Calculated properties

r²SCAN predicts that La3Cu6Ga5 [Immm] has a La 5d orbital occupancy per atom of 2.4, a centroid of the occupied La 5d PDOS (EF = 0) of -2.58 eV, a La 4f orbital occupancy per atom of 0.2, a centroid of the occupied La 4f PDOS (EF = 0) of -1.87 eV, a Cu 3d orbital occupancy per atom of 9.7 and a centroid of the occupied Cu 3d PDOS (EF = 0) of -3.18 eV.